DFT results

At the HSE06 level, V₂Ta₂Mg₂O₉ (P3̄c1, no. 165) shows a calculated smallest valence-to-conduction band separation at the same k-point of 2.66 eV, a ρ of 6.65 g cm⁻³ and a ΔE vs. competing phases of 3 meV atom⁻¹.